gaseous AlMe(OtBu) (name: (tert-butoxo)(methyl)aluminium) was studied in ωB97M-V without VV10//ωB97X-D3(BJ) (remark: not checked against measurements), where its orientationally averaged static electronic polarizability equals 16.0 Å³.